First-principles data

r2SCAN+U and HSE06 predicts that RbMnF₄ (space group P2₁/c) has a strongest infrared line wavenumber of 626 cm^-1, an intensity of the strongest IR band of 406 km/mol, a total infrared absorption intensity of 1496 km/mol and a maximum polar-mode LO frequency ωLO of 703 cm^-1.
r2SCAN and HSE06 gives RuSbO₄ (space group I4₁md) a strongest infrared line wavenumber of 631 cm^-1, an intensity of the strongest IR band of 1938 km/mol, a total infrared absorption intensity of 3837 km/mol and a maximum polar-mode LO frequency ωLO of 741 cm^-1.
r2SCAN+rVV10 and r2SCAN predicts that C₄H₈N₂O₆U (space group C2/c) has a strongest infrared line wavenumber of 3407 cm^-1, an intensity of the strongest IR band of 1213 km/mol, a total infrared absorption intensity of 7599 km/mol and a maximum polar-mode LO frequency ωLO of 3422 cm^-1.
r2SCAN+U and HSE06 gives ZnMnIrO6 (space group P-31c) a strongest infrared line wavenumber of 469 cm^-1, an intensity of the strongest IR band of 8295 km/mol, a total infrared absorption intensity of 12226 km/mol and a maximum polar-mode LO frequency ωLO of 706 cm^-1.
r2SCAN predicts that SnO2 (space group Pbcn) has a strongest infrared line wavenumber of 544 cm^-1, an intensity of the strongest IR band of 446 km/mol, a total infrared absorption intensity of 2258 km/mol and a maximum polar-mode LO frequency ωLO of 745 cm^-1.
r2SCAN and HSE06 gives TbCu(SO₄)(OH)₃ (space group Pnma) a strongest infrared line wavenumber of 1092 cm^-1, an intensity of the strongest IR band of 1338 km/mol, a total infrared absorption intensity of 8183 km/mol and a maximum polar-mode LO frequency ωLO of 3737 cm^-1.
r2SCAN+rVV10 and HSE06 predicts that NaGdCl₄ (space group P1̄) has a strongest infrared line wavenumber of 244 cm^-1, an intensity of the strongest IR band of 177 km/mol, a total infrared absorption intensity of 986 km/mol and a maximum polar-mode LO frequency ωLO of 305 cm^-1.
r2SCAN+rVV10 and r2SCAN gives rhombohedral antimony triiodide a strongest infrared line wavenumber of 83 cm^-1, an intensity of the strongest IR band of 496 km/mol, a total infrared absorption intensity of 842 km/mol and a maximum polar-mode LO frequency ωLO of 180 cm^-1.
r2SCAN+rVV10 and r2SCAN gives Ba₆Te₂Se₃S (space group C2/m) a strongest infrared line wavenumber of 120 cm^-1, an intensity of the strongest IR band of 383 km/mol, a total infrared absorption intensity of 2480 km/mol and a maximum polar-mode LO frequency ωLO of 193 cm^-1.
r2SCAN predicts that MgCdO2 (space group I-42d) has a strongest infrared line wavenumber of 468 cm^-1, an intensity of the strongest IR band of 688 km/mol, a total infrared absorption intensity of 2014 km/mol and a maximum polar-mode LO frequency ωLO of 624 cm^-1.
r2SCAN+rVV10 and r2SCAN gives C₄H₇LiO₂ (space group P2₁/c) a strongest infrared line wavenumber of 1592 cm^-1, an intensity of the strongest IR band of 596 km/mol, a total infrared absorption intensity of 2604 km/mol and a maximum polar-mode LO frequency ωLO of 3095 cm^-1.
r2SCAN gives barium tellurite (space group P2₁/c) a strongest infrared line wavenumber of 690 cm^-1, an intensity of the strongest IR band of 654 km/mol, a total infrared absorption intensity of 2500 km/mol and a maximum polar-mode LO frequency ωLO of 789 cm^-1.
r2SCAN gives tellurium trioxide (space group Pnma) a strongest infrared line wavenumber of 753 cm^-1, an intensity of the strongest IR band of 768 km/mol, a total infrared absorption intensity of 3582 km/mol and a maximum polar-mode LO frequency ωLO of 889 cm^-1.
r2SCAN predicts that Ba₂Sc₂O₅ (space group Pbam) has a strongest infrared line wavenumber of 304 cm^-1, an intensity of the strongest IR band of 1357 km/mol, a total infrared absorption intensity of 8344 km/mol and a maximum polar-mode LO frequency ωLO of 730 cm^-1.
r2SCAN gives Bi2MgHfO6 (space group R3) a strongest infrared line wavenumber of 219 cm^-1, an intensity of the strongest IR band of 2008 km/mol, a total infrared absorption intensity of 9973 km/mol and a maximum polar-mode LO frequency ωLO of 697 cm^-1.
r2SCAN gives La₂ZnO₄ (space group Pnma) a strongest infrared line wavenumber of 251 cm^-1, an intensity of the strongest IR band of 1092 km/mol, a total infrared absorption intensity of 5185 km/mol and a maximum polar-mode LO frequency ωLO of 673 cm^-1.
r2SCAN and HSE06 predicts that EuSnF₇ (space group P2₁) has a strongest infrared line wavenumber of 555 cm^-1, an intensity of the strongest IR band of 408 km/mol, a total infrared absorption intensity of 2618 km/mol and a maximum polar-mode LO frequency ωLO of 642 cm^-1.
r2SCAN gives AuPO4 (space group C2/c) a strongest infrared line wavenumber of 961 cm^-1, an intensity of the strongest IR band of 1832 km/mol, a total infrared absorption intensity of 5325 km/mol and a maximum polar-mode LO frequency ωLO of 1115 cm^-1.
r2SCAN+rVV10 and r2SCAN predicts that Ba2YInS5 (space group Cmc21) has a strongest infrared line wavenumber of 180 cm^-1, an intensity of the strongest IR band of 686 km/mol, a total infrared absorption intensity of 3538 km/mol and a maximum polar-mode LO frequency ωLO of 359 cm^-1.
r2SCAN gives LaTeF (space group P6̄m2) a strongest infrared line wavenumber of 251 cm^-1, an intensity of the strongest IR band of 588 km/mol, a total infrared absorption intensity of 1128 km/mol and a maximum polar-mode LO frequency ωLO of 312 cm^-1.
r2SCAN gives Ba2ZrTiO6 (space group Fm-3m) a strongest infrared line wavenumber of 121 cm^-1, an intensity of the strongest IR band of 14052 km/mol, a total infrared absorption intensity of 17142 km/mol and a maximum polar-mode LO frequency ωLO of 681 cm^-1.
r2SCAN predicts that SrHfSi₃O₉ (space group P6̄c2) has a strongest infrared line wavenumber of 934 cm^-1, an intensity of the strongest IR band of 3318 km/mol, a total infrared absorption intensity of 11425 km/mol and a maximum polar-mode LO frequency ωLO of 1123 cm^-1.
r2SCAN predicts that Y₃ONS₂ (space group C2/m) has a strongest infrared line wavenumber of 383 cm^-1, an intensity of the strongest IR band of 1357 km/mol, a total infrared absorption intensity of 6315 km/mol and a maximum polar-mode LO frequency ωLO of 691 cm^-1.
r2SCAN+U and HSE06 gives Sr₃Fe₂O₄Cl₂ (space group I4/mmm) a strongest infrared line wavenumber of 292 cm^-1, an intensity of the strongest IR band of 2591 km/mol, a total infrared absorption intensity of 5730 km/mol and a maximum polar-mode LO frequency ωLO of 601 cm^-1.
PBEsol+U gives Mn2Sc2O7 (space group Fd-3m) a strongest infrared line wavenumber of 613 cm^-1, an intensity of the strongest IR band of 4052 km/mol, a total infrared absorption intensity of 12442 km/mol and a maximum polar-mode LO frequency ωLO of 727 cm^-1.
r2SCAN gives Sn2Nb2O7 (space group C2/m) a strongest infrared line wavenumber of 550 cm^-1, an intensity of the strongest IR band of 4239 km/mol, a total infrared absorption intensity of 15809 km/mol and a maximum polar-mode LO frequency ωLO of 855 cm^-1.
r2SCAN and HSE06 predicts that Na₂CuF₄ (space group P2₁/c) has a strongest infrared line wavenumber of 431 cm^-1, an intensity of the strongest IR band of 225 km/mol, a total infrared absorption intensity of 1105 km/mol and a maximum polar-mode LO frequency ωLO of 546 cm^-1.
r2SCAN gives Ca₃Al₂P₄ (space group Pnnm) a strongest infrared line wavenumber of 324 cm^-1, an intensity of the strongest IR band of 1512 km/mol, a total infrared absorption intensity of 5475 km/mol and a maximum polar-mode LO frequency ωLO of 447 cm^-1.
r2SCAN and HSE06 predicts that KVP₂S₇ (space group C2) has a strongest infrared line wavenumber of 596 cm^-1, an intensity of the strongest IR band of 977 km/mol, a total infrared absorption intensity of 4556 km/mol and a maximum polar-mode LO frequency ωLO of 631 cm^-1.
r2SCAN predicts that K3(B12H12)I (space group R-3m) has a strongest infrared line wavenumber of 2546 cm^-1, an intensity of the strongest IR band of 2207 km/mol, a total infrared absorption intensity of 4792 km/mol and a maximum polar-mode LO frequency ωLO of 2600 cm^-1.
r2SCAN predicts that MgPdPt₂O₆ (space group Cmmm) has a strongest infrared line wavenumber of 614 cm^-1, an intensity of the strongest IR band of 1550 km/mol, a total infrared absorption intensity of 4293 km/mol and a maximum polar-mode LO frequency ωLO of 737 cm^-1.
r2SCAN predicts that LaMgAuP2 (space group P3m1) has a strongest infrared line wavenumber of 231 cm^-1, an intensity of the strongest IR band of 1091 km/mol, a total infrared absorption intensity of 3004 km/mol and a maximum polar-mode LO frequency ωLO of 356 cm^-1.